Calculated properties

Within r2SCAN ΔSCF on r2SCAN+rVV10 geometries, a surface Al atom (bonded to 6 Ru and 3 Al, and to Cl of the adsorbate; level with the adsorbate-free surface's top heavy atom) beside reacted WOCl4 (split into Cl3OW (on Al and Ru) and Cl (on Al and Ru)) on bare RuAl(110) surface (coverage 1.00 × 10¹⁴ cm⁻²) (remark: its lab check passed, but had no case like this; other products may be lower) is found to have a core-level Al 2p3/2 binding-energy shift (relative to the substrate's own line) of 0.58 eV, an initial-state part of the Al 2p3/2 shift (relative to the substrate's own line) of 0.74 eV and a final-state (screening) part of the Al 2p3/2 shift (relative to the substrate's own line) of -0.16 eV. MoO2(C2H5)I* + H* -> MoO2I* + C2H6* on Mo (110) was studied in rev-vdW-DF2 (remark: this method puts whole depositions too far uphill; a bond is so stretched that an adsorbate may be little more than its pieces), where its reaction energy (each species adsorbed separately) equals 0.25 eV.